DFT results

- Mo(110)/bcc-Ta(110) (coincidence interface, interfacial solute: Hf), Γ = 1/0.63 atoms/nm², 9:8 interface supercell, twisted by 19.5°, Ta lattice strained 1.1% and 1.1%: DFT (r2SCAN) (remark: not checked against measurements; an idealized interface, with no sites tried inside the Ta; an atom of the conductor has entered the other material) min E_seg vs. substitutional solute in bulk Mo (E_seg < 0: segregation favored) 0.15 eV
- Zr at a Σ = 19 (116)[1-10] symmetric tilt GB in body-centred cubic Mo, area per solute atom of 0.61 nm²: DFT (PBEsol) (remark: the same calculation in r2SCAN missed its lab check) min E_seg vs. substitutional solute in bulk Mo (E_seg < 0: segregation favored) -1.41 eV
- Cr at the coincidence interface of Mo(001) with TiN(001), substituting for Mo 1.8 Å from the interface plane, one solute atom per 0.79 nm², matched at 8:9 surface cells, rotated by 45°, TiN strained by -0.7% and -0.7%: DFT (r2SCAN) (remark: not checked against measurements; an idealized interface, with no sites tried inside the TiN) energy of the segregated solute minus that of the solute on a substitutional site in bulk Mo -0.91 eV
- In at the Mo(110)/TaN(0001) coincidence interface with Ta-terminated WC-type TaN, area per solute 1.05 nm², supercell with 15:14 surface cells, rotation angle 0.4°, in-plane strains in TaN of 1.4% and -0.7%: RPBE (remark: not checked against measurements; an idealized interface, with no sites tried inside the TaN) min E_seg vs. substitutional solute in bulk Mo (E_seg < 0: segregation favored) -0.34 eV
- Zn at the coincidence interface of Mo(110) with Ti(0001), one solute atom per 1.05 nm², matched at 15:14 surface cells, rotated by 0.4°, Ti strained by 1.4% and -0.6%: DFT (PBEsol) (remark: not checked against measurements; an idealized interface, with no sites tried inside the Ti; the partner has distorted; may depend strongly on the coverage) min E_seg vs. substitutional solute in bulk Mo (E_seg < 0: segregation favored) -1.31 eV